BaSr<sub>3</sub>Mn<sub>2</sub>Ti<sub>2</sub>O<sub>12</sub> (Pmmm, orthorhombic) by r2SCAN meta-GGA → formation energy from the elements -3.01 eV per atom
Pt3In5 (P4/nmm), neutral Pt vacancy, Pt-rich by r2SCAN meta-GGA → ΔE<sub>f</sub> 0.47 eV
La<sub>4</sub>SiTe<sub>3</sub> (Cmmm, orthorhombic) by r2SCAN meta-GGA → formation energy from the elements -1.65 eV per atom
Sr<sub>2</sub>YPaO<sub>6</sub> (P2<sub>1</sub>/c, monoclinic) by HSE06 hybrid DFT → calculated band gap 5.47 eV
NbCu<sub>3</sub>Po<sub>4</sub> (P-43m, cubic) by r2SCAN+rVV10 → V/N 27.5 Å3/atom
Mn3Nb7O14 (Cmcm), neutral O vacancy, O-rich by r2SCAN meta-GGA → ΔE<sub>f</sub> 5.36 eV
AgTa<sub>3</sub>V<sub>2</sub>O<sub>13</sub> (R-3c, rhombohedral) by HSE06 hybrid DFT → calculated E<sub>g</sub>^dir 3.68 eV
Zr6Al6C9Sb2 (R-3m) by r2SCAN+rVV10 → density 5.40 g/cm^3, formation energy ΔE<sub>cp</sub> relative to the most competing phases 31 meV/atom, E<sub>coh</sub> 6.44 eV per atom, total density of states (TDOS) at E<sub>F</sub> 0.11 per eV per atom